Computed values

tetragonal CaPd<sub>2</sub>P<sub>2</sub> [P4/mmm, no. 123] by GGA-PBEsol -> bulk modulus 119 GPa
tetragonal LiNa<sub>2</sub>CuO<sub>2</sub> [I4/mmm, no. 139] by SevenNet-l3i5 (machine-learned potential) -> bulk modulus 45 GPa
ZnPbBi2 [I-42d] by PET-OMat-S (machine-learned potential) -> bulk modulus 32 GPa
Ta2RhNiCu2Al2 [P-4m2] by GGA-PBEsol -> bulk modulus 200 GPa
hexagonal LuTlSSe [P-6m2, no. 187] by SevenNet-l3i5 (machine-learned potential) -> bulk modulus 43 GPa
monoclinic GaSbO<sub>4</sub> [C2/m, no. 12] by GGA-PBEsol -> bulk modulus 160 GPa
Cd2Hg2ZnS5 [R3m] by Stillinger-Weber (force field) -> bulk modulus 72 GPa
Pb8SSe6Te [Cmmm] by GGA-PBEsol -> bulk modulus 53 GPa
tetragonal ordered AlP<sub>0.6</sub>As<sub>0.4</sub> [I-4m2, no. 119] by PET-OMAD-S (machine-learned potential) -> bulk modulus 77 GPa
Mn5SbTe2 [I4/mmm] by r2SCAN+rVV10 (remark: doubtful: it relaxed to a cell whose proportions differ from the given one's by over 8%) -> bulk modulus 18 GPa
trigonal Ti<sub>3</sub>SeS<sub>5</sub> [P31m, no. 157] by rVV10 -> bulk modulus 41 GPa
cubic ordered Mg<sub>0.25</sub>Hg<sub>0.75</sub>Se [P-43m, no. 215] by GGA-PBEsol -> bulk modulus 50 GPa